Simulation summary

Compound & Symmetry & Theory & Calculated smallest valence-to-conduction band separation at the same k-point [eV] & Calculated E$_g$^SOC [eV] \\
\hline
Na$_2$MgSiSe$_4$ & I$\bar{4}$ & DFT-HSE06 & 3.54 & 3.49 \\
RbBe$_2$RhF$_8$ & R$\bar{3}$m & DFT-HSE06 & 4.55 & 4.47 \\